First-principles data

formula & system & theory & remark & result \\
\hline
TiN(111), with a full layer of NH in the places of the next N & reaction N-H* + AlCl3 → N-AlCl2* + HCl (first ligand exchange), 0.93 nm² supercell & RPBE//r2SCAN+rVV10 & r2SCAN+rVV10 missed its lab check on barriers & energy barrier measured from the adsorbed state 0.98 eV; TS energy vs. separated reactants 0.19 eV; ΔE‡_rev (adsorbed products) 0.42 eV; overall barrier height, largest energy difference between any state and a later, higher one, counting desorption 0.98 eV \\
low-cristobalite SiO$_{2}$(101) carrying 4.9 single (Q³) SiOH groups per 100 Å² & reaction Ge-O-H* + SiH3(NiPr2) → Ge-O-SiH3* + HNiPr2 (next cycle's ligand exchange; following O-H* + GeCl4 → O-GeCl3* + HCl and then O-GeCl3* + H2O → O-GeCl2(OH)* + HCl and then O-GeCl2(OH)* + H2O → O-GeCl(OH)2* + HCl and then O-GeCl(OH)2* + H2O → O-Ge(OH)3* + HCl; the grafted Ge is bonded to one O of the surface), cell area 1.63 nm² & rev-vdW-DF2//r2SCAN+rVV10 & r2SCAN+rVV10 missed its lab check on barriers; a higher saddle may lie on the way; the saddle covers only a later part of the step & E$_{act}$, referenced to the start of the path 0.26 eV; energy of the transition state with respect to the infinitely separated reactants -0.66 eV; largest energy rise from any state to any later state along the reaction coordinate, including product desorption 0.62 eV \\
hydrogen-passivated (2×1) reconstruction of the germanium (001) surface, outside the reaction site & reaction SiH2Cl2(g) → SiH2Cl* + Cl* (dissociative adsorption; SiH2Cl goes to the Ge atom and Cl to the B atom) at the two atoms of one dimer (bare Ge and bare B), 2.56 nm² supercell & rev-vdW-DF2//r2SCAN+rVV10 & r2SCAN+rVV10 missed its lab check on barriers & energy barrier measured from the adsorbed state 0.38 eV; TS energy vs. separated reactants 0.04 eV; overall energy barrier (largest rise from any state to a later one) 0.38 eV \\
adatom-reconstructed clean Si(111)-2×2 & reaction Si(SiH3)4(g) → Si(SiH3)3* + SiH3* (dissociative adsorption; Si(SiH3)3 goes to the Si adatom and SiH3 to the Si rest atom) at an adatom and the nearest rest atom (bare Si and bare Si), 1.54 nm² supercell & r2SCAN+rVV10 & this method missed its lab check on barriers & energy barrier measured from the adsorbed state 0.19 eV; TS energy vs. separated reactants -0.39 eV; energy barrier of the reverse step 2.04 eV; overall energy barrier (largest rise from any state to a later one) 0.19 eV \\
Si0.5Ge0.5(100), with OH on each dimer's Si and H on its Ge, on alternate sides of the row & etch step (*Ge)2(*GeH)Si(OH) + HF(g) + H2O(g) → (*Ge)(*GeH)SiF(OH) + *GeH + H2O(g) (HF breaking the Si-Ge back bond, with H2O as the proton's relay), at the Si that starts bonded to O at 1.66, Ge at 2.39, Ge at 2.39 and Ge at 2.46 Å, whose 2.39 Å bond breaks, 1.22 nm² cell & rev-vdW-DF2//r2SCAN+rVV10 & r2SCAN+rVV10 missed its lab check on barriers; a lower path may exist; one random arrangement of the alloy & activation energy E$_{a}$ with respect to the adsorbed reactant state 1.50 eV; E$_{TS}$ (relative to separated reactants) 0.29 eV; ΔE‡_rev (adsorbed products → TS) 1.40 eV \\
Ge(001) surface with a 2×1 surface unit cell and H termination & reaction Si2H6(g) + H* → SiH3* + SiH4(g) (exchange with a surface group; the molecule's Si atom gives one of its own H atoms to the leaving group, and takes the surface's) at a surface Sn atom next to Ge, 2.56 nm² supercell & rev-vdW-DF2//r2SCAN+rVV10 & not checked against measurements & energy barrier measured from the adsorbed state 1.75 eV; TS energy vs. separated reactants 1.42 eV; ΔE‡_rev (adsorbed products) 2.07 eV; overall barrier height, largest energy difference between any state and a later, higher one, counting desorption 1.75 eV \\
GaN(0001), with OH on three in four of the top Ga atoms and H2O on the rest & etch step *Ga + *OH + HBr(g) → *Ga-Br + H2O(g) (HBr turning OH into H2O), 1.05 nm² cell & r2SCAN+rVV10 & not checked against measurements; a higher saddle may lie on the way; other bonds change too; the polar slab has an unscreened field; the saddle covers only a later part of the step; the saddle may be that of another motion; the surface is metastable, as it has a lower form & ΔE‡ relative to the initial state 0.26 eV; E$_{TS}$ relative to the separated reactants -0.63 eV \\
β-Si$_{3}$N$_{4}$(0001) with NH$_{2}$ at 6.0 × 10¹⁴ cm⁻² and NH at 6.0 × 10¹⁴ cm⁻² & reaction N-Zr(C5H5)(NMe2)2* + N2H4 → N-Zr(C5H5)(NMe2)(NHNH2)* + HNMe2 (co-reactant's ligand exchange; following N-H* + ZrCp(NMe2)3 → N-Zr(C5H5)(NMe2)2* + HNMe2; the grafted Zr is bonded to one NH of the surface), cell area 1.50 nm² & RPBE//r2SCAN+rVV10 & r2SCAN+rVV10 missed its lab check on barriers & reaction barrier with respect to the adsorbed initial state 1.04 eV; energy of the transition state with respect to the infinitely separated reactants 1.10 eV; ΔE‡_rev (adsorbed products → TS) 0.49 eV; largest energy rise from any state to any later state along the reaction coordinate, including product desorption 1.10 eV \\
Ta(110) surface, no adsorbates or surface termination groups & reaction MoOCl4 → MoOCl3* + Cl* (dissociative adsorption), 1.23 nm² supercell & r2SCAN+rVV10 & this method missed its lab check on barriers; a lower path may exist; no saddle was found & ΔE‡ (from the start of the path) 0.00 eV \\
hydroxylated rutile SnO2(110), with 4.7 terminal OH and 4.7 bridging OH per nm² & reaction O-Sn(OMe)3* + H2O → O-Sn(OH)(OMe)2* + MeOH (co-reactant's ligand exchange; following O-H* + Sn(OMe)4 → O-Sn(OMe)3* + MeOH; the grafted Sn is bonded to one O and one OH of the surface), cell area 1.29 nm² & rev-vdW-DF2//r2SCAN+rVV10 & r2SCAN+rVV10 missed its lab check on barriers; a barrierless path may exist; a lower path may exist; sensitive to the slab's thickness; the starting surface has a lower form & reaction barrier with respect to the adsorbed initial state 0.35 eV; energy of the transition state with respect to the infinitely separated reactants -0.32 eV; ΔE‡_rev (adsorbed products → TS) 0.13 eV; largest energy rise from any state to any later state along the reaction coordinate, including product desorption 0.75 eV \\
ZrSiO$_{4}$ in non-crystalline form & reaction Si-O + H2 → Si-H + H-O of one molecule with one Si-O bond, for cleavage of one typical Si–O bond of length 1.65 Å, Si center bound to 4 O, departing O bound to 1 Si and 2 Zr, angles at O of 98° and 139° to the bond & PBE0-D3(BJ) on r2SCAN+rVV10 geometries & barely checked against measurements; a learned potential made the glass; probably about 0.2 eV too low, to judge by coupled cluster on molecules; the search is unsure in glasses with a metal; includes the molecule's move from another atom, where it may react more easily; the attacked bond doesn't fully break & E$_{act}$ with respect to the molecule's most favorable state next to the bond 2.42 eV \\
bare AlAs(001)-c(4×4) (β structure) & reaction H2(g) → H* + H* (dissociative adsorption) at the two atoms of one dimer (bare As and bare As), middle dimer in its block, cell area 1.28 nm² & HSE06-D3(BJ)//r2SCAN+rVV10 & r2SCAN+rVV10 missed its lab check on barriers & energy barrier measured from the adsorbed state 2.16 eV; TS energy vs. separated reactants 2.10 eV \\